Computed values

When U₃Si₂C₂ in I4/mmm, #139 is calculated with r2SCAN, the net spin moment (with spin-orbit coupling) is 1.35 μB per formula unit.

When Mg6ZnCoO8 in P4/mmm is calculated with r2SCAN+U shifted to the HSE06 gap, the onset of direct absorption at 1 per μm is 4.77 eV, the calculated onset above band gap is 0.33 eV, the onset of direct absorption at 10 per μm is 5.87 eV, the direct absorption at 589 nm is 0.00 per μm and the efficiency of an ideal solar cell 0.5 μm thick by direct absorption is 0.0 %.

We ran r2SCAN on Ti8C3ON3 in R-3m and found that its field gradient Vzz (C) is 0.25 ×10²¹ V/m², its field gradient's asymmetry (C) is 0.56, its field gradient Vzz (O) is 0.59 ×10²¹ V/m², its field gradient's asymmetry (O) is 0.00, its quadrupole coupling size (O) is 0.363 MHz and its highest NQR line (O) is 0.109 MHz.

When Au₂CaGe in Pnma, #62 is calculated with r2SCAN, the mean interband ε2 from 800 to 2500 nm is 37.

When Pt₂Ba₂Ge in C2/c, #15 is calculated with r2SCAN, the formation energy is -0.83 eV/atom.

When PdAl4Ge in I41/amd is calculated with r2SCAN, the interband ε2 (0.5 eV) is 29, the interband ε2 (0.75 eV) is 13, the interband ε2 (1 eV) is 13, the interband ε2 (1.25 eV) is 17, the interband ε2 (1.5 eV) is 21 and the interband ε2 (2 eV) is 35.

When KNa2Sb in Fm-3m is calculated with r2SCAN+rVV10, the distance to the next valence band is 0.00 eV.

We ran r2SCAN+rVV10 on Au₃Pt₃Te₈ in R-3m, #166 and found that its volume is 26.7 Å³/atom.

We ran r2SCAN+rVV10 on C₁₆H₂₀Cl₂FeMnN₆O₂ in P-1, #2 and found that its electrons per atom (filled shells, Mn 3d) is 5.2, its band centre from the valence band top (filled shells, Mn 3d) is -1.86 eV, its electrons per atom (filled shells, Fe 3d) is 6.7, its band centre from the valence band top (filled shells, Fe 3d) is -0.89 eV, its electrons per atom (filled shells, C 2p) is 2.7 and its band centre from the valence band top (filled shells, C 2p) is -6.01 eV.

When Zn₃Ir₂NiLa₃ in P-62m, #189 is calculated with r2SCAN, the volume is 20.5 Å³/atom.

We ran r2SCAN on InRh₆Mg₅ in Immm, #71 and found that its reflectance (450 nm) is 51 %, its reflectance (550 nm) is 53 %, its reflectance (633 nm) is 55 % and its reflectance (650 nm) is 55 %.

We ran r2SCAN+U shifted to the HSE06 gap on V₂AuO₆ in Ibam, #72 and found that its onset of direct absorption at 10 per μm is 1.72 eV and its efficiency of an ideal solar cell 0.5 μm thick by direct absorption is 19.1 %.

When Na2LaAcTe4 in P2/m is calculated with r2SCAN+rVV10, the electron mass (at 14° from [10−1]) is 0.48 m_e, the electron mass (along b) is 0.55 m_e and the electron mass (at 15° from [101]) is 0.60 m_e.

We ran r2SCAN on the 119Sn Mössbauer spectrum of Y10Sn4C3 in I4/mmm and found that its mean isomer shift against CaSnO3 or SnO2 is 1.69 mm/s.

When Ti8AlC4 in I4/m is calculated with r2SCAN, the shear modulus is 72.7 GPa, the Young's modulus is 189 GPa, the Poisson ratio is 0.30, the density is 4.36 g/cm³, the hydrostatic bulk modulus is 153 GPa and the universal anisotropy index is 4.5.

When Ca₅Sr₃ in R-3m, #166 is calculated with r2SCAN, the volume is 48.1 Å³/atom.

When Ga₄Cu₂PdBa in R-3m, #166 is calculated with r2SCAN, the mean Bader basin volume (Ba) is 29.1 Å³, the mean Bader basin volume (Pd) is 17.3 Å³, the mean Bader basin volume (Cu) is 15.6 Å³ and the mean Bader basin volume (Ga) is 18.5 Å³.

When SrPd2P in Pnma is calculated with r2SCAN, the reflectance (450 nm) is 43 %, the reflectance (550 nm) is 41 %, the reflectance (633 nm) is 43 % and the reflectance (650 nm) is 42 %.

When Sn₃In₃Se₈ in R-3m, #166 is calculated with r2SCAN+rVV10, the volume is 28.4 Å³/atom.

When Mo₂BiAgO₈ in I-4, #82 is calculated with r2SCAN shifted to the HSE06 gap, the refractive index at long wavelengths is 2.34, the electronic permittivity is 5.46, the refractive index at 589 nm is 2.44, the birefringence at long wavelengths is 0.100, the birefringence at 589 nm is 0.126 and the Abbe number is 17.

When AgPt₄Y in F-43m, #216 is calculated with r2SCAN, the states at Fermi level with spin-orbit coupling is 0.77 per eV per atom.

When PtMn₂Te₆ in P-31m, #162 is calculated with r2SCAN+rVV10, the log moment slope with log volume is 0.55 and the hydrostatic bulk modulus is 33.8 GPa.

We ran r2SCAN on Y3Sn2Si2 in C2/m and found that its permittivity at 633 nm (ε1) is 3.2 and its permittivity at 633 nm (ε2) is 17.

We ran r2SCAN on La2Cu2O2TeS in P4mm and found that its mean Bader charge (La) is 2.03 e, its mean Bader charge (Cu) is 0.34 e, its mean Bader charge (O) is -1.35 e, its mean Bader charge (Te) is -0.92 e and its mean Bader charge (S) is -1.12 e.

We ran r2SCAN+rVV10 shifted to the HSE06 gap on In₅AgSe₄S₄ in P-42m, #111 and found that its refractive index at long wavelengths is 2.54, its electronic permittivity is 6.45, its refractive index at 589 nm is 2.75, its birefringence at long wavelengths is 0.030, its birefringence at 589 nm is 0.210 and its onset of direct absorption at 1 per μm is 1.43 eV.

We ran r2SCAN+U+rVV10 on CrTlNa₂Cl₈ in P2/m, #10 and found that its sizes of spin moments (with spin-orbit coupling, Cr) is 2.71 μB and its net spin moment (with spin-orbit coupling) is 3.00 μB per formula unit.

When C₁₆H₁₂ClFN₂ in P-1, #2 is calculated with r2SCAN+rVV10, the mean Bader basin volume (C) is 10.1 Å³, the mean Bader basin volume (H) is 6.1 Å³, the mean Bader basin volume (N) is 14.0 Å³, the mean Bader basin volume (Cl) is 30.1 Å³ and the mean Bader basin volume (F) is 15.7 Å³.

We ran r2SCAN on In₂Zn₂Au₄Sr₃ in P-3m1, #164 and found that its interband ε2 (3 eV) is 10 and its interband ε2 (5 eV) is 4.7.

When NdCl₃·6H₂O in P2/c, #13 is calculated with HSE06 (remark: 4f levels left out), the calculated least direct gap is 7.04 eV.

When V₃Na₅Cl₁₂ in P-62m, #189 is calculated with r2SCAN+U, the plasma frequency is 0.53 eV, the rms Fermi velocity is 0.84 ×10⁵ m/s, the resistivity times mean free path is 154 ×10⁻¹⁶ Ω m², the lowest plasma frequency is 0.14 eV, the highest plasma frequency is 0.89 eV and the resistivity times mean free path along best axis is 54.1 ×10⁻¹⁶ Ω m².

We ran r2SCAN on RhCo₄ in I4/m, #87 and found that its magnetisation is 1.77 T and its spin polarisation at Fermi level is -67 %.

We ran r2SCAN+U on NiBiLiF₆ in P4₂nm, #102 and found that its nearest neighbours (Ni–F) is 2.01 Å, its nearest neighbours (Li–F) is 2.04 Å and its nearest neighbours (Bi–F) is 2.25 Å.